Simulation summary

PBEsol+D3(BJ) predicts that ordered AlSe0.75S0.25 [P3m1, trigonal] (remark: doubtful: it includes the strain energy of another functional's geometry) has a formation energy of -0.66 eV/atom.

AM05 predicts that Ba2 O6 Ti1 Zr1 [Fm-3m, cubic] (initially in the Fm-3m phase) has a formation energy of -3.35 eV/atom.

GGA-PBE gives Fe1 Mn1 O6 Sb1 Sr1 [R3, rhombohedral] a formation energy of -1.69 eV/atom.

SCAN gives CoPdSi4 [R-3m] (remark: doubtful: it includes the strain energy of another functional's geometry) a formation energy of -0.33 eV/atom.

DFT-LDA gives As1 Au3 Se4 [I-42m, tetragonal] (remark: doubtful: it includes the strain energy of another functional's geometry) a formation energy of 0.14 eV/atom.

GGA-PBE gives Sr2ZrTiO6 [Amm2] (started as Cm) a formation energy of -3.18 eV/atom.

rSCAN predicts that half-Heusler HfPtGe [F-43m] has a formation energy of -1.07 eV/atom.

PBE+U gives RbNi2F5 [Imma] a formation energy of -2.41 eV/atom.